DFT results

Crystal  Space group  System  Method  Result
Rb3TlCl4  I4/mmm  (100) plane strained biaxially by +3%, remaining dimensions unchanged  PET-OMat-S (machine-learned potential)  energy relative to the unstrained cell 7.188 meV/atom; mean in-plane stress, positive in tension 0.937 GPa
Mg2ZnCd3Se3Te3  Cm  -  HISS  lowest optical phonon at the zone centre (negative if imaginary) 43.50 cm⁻¹